Calculated properties

Formula  Space group  Method  Result
CsRbPdGe₂  P-6m2  PET-OMat-S (machine-learned potential)  shear modulus (Hill average) 5.92 GPa; Young's modulus (Hill average) 15.83 GPa; Poisson's ratio (Hill average) 0.337
C₃H₉Br₂ITe  C2/c  HSE06  energy of formation -0.2 eV per atom